Simulation summary

MnCuGa [P-62m], (10-10)-oriented surface, 8.1 Å film by r2SCAN+rVV10 -> calculated energy gap 0.0 eV
MnPt3Ni8 [P2/m], neutral Ni vacancy (site 5 of 5), 24-atom cell, from the pure elements by r²SCAN -> formation energy E_f 1.5 eV